{"compound": "SiFN(CH3)2* → SiN(CH3)2* + F* step on ruthenium/silicon-terminated CsCl-type RuSi(110)", "method": "rev-vdW-DF2", "dTS(Si-F), breaking bond [Å]": 2.07, "ν‡ (magnitude of the imaginary frequency, fixed slab) [1/cm]": 100, "net QTAIM charge on the adsorbate in the transition state [e]": -0.08, "ZPE correction to the forward barrier [eV]": -0.05}
{"compound": "SiClF3(ads) → SiClF2(ads) + F(ads) on NiSi(111) with mixed Ni/Si termination", "method": "rev-vdW-DF2", "remark": "the saddle is mainly another motion than the bond's breaking", "dTS(Si-F), breaking bond [Å]": 1.69, "ν‡ (magnitude of the imaginary frequency, fixed slab) [1/cm]": 68, "net QTAIM charge on the adsorbate in the transition state [e]": -0.41, "ZPE correction to the forward barrier [eV]": -0.04}
{"compound": "elementary step SiF4* → SiF3* + F* on the Ni-terminated (100) surface of δ-Ni2Si (axes b < a < c)", "method": "rev-vdW-DF2", "dTS(Si-F), breaking bond [Å]": 1.76, "ν‡ (magnitude of the imaginary frequency, fixed slab) [1/cm]": 58, "net QTAIM charge on the adsorbate in the transition state [e]": -0.47, "ZPE correction to the forward barrier [eV]": -0.04}
{"compound": "bond scission in SiF2N(CH3)2* yielding SiFN(CH3)2* + F* on hexagonal MoSi2(10-11) terminated by Si atoms", "method": "rev-vdW-DF2", "remark": "the surface itself rearranges; the barrier may be too low, as DFT didn't follow the whole path", "dTS(Si-F), breaking bond [Å]": 2.48, "ν‡ (magnitude of the imaginary frequency, fixed slab) [1/cm]": 27, "net QTAIM charge on the adsorbate in the transition state [e]": -1.11, "ZPE correction to the forward barrier [eV]": -0.04}
{"compound": "SiH2F2(a) → SiH2F(a) + F(a) on the Si-terminated (110) face of Mo3Si", "method": "rev-vdW-DF2", "dTS(Si-F), breaking bond [Å]": 2.20, "ν‡ (magnitude of the imaginary frequency, fixed slab) [1/cm]": 160, "net QTAIM charge on the adsorbate in the transition state [e]": -0.98, "ZPE correction to the forward barrier [eV]": -0.04}
{"compound": "SiF2CH3* -> SiFCH3* + F* on RhSi(011) with the MnP structure, Si-terminated, in the b < a < c setting", "method": "rev-vdW-DF2", "remark": "the saddle has no imaginary mode on a rigid slab", "dTS(Si-F), breaking bond [Å]": 1.88, "net QTAIM charge on the adsorbate in the transition state [e]": -0.14, "ZPE correction to the forward barrier [eV]": 0.00}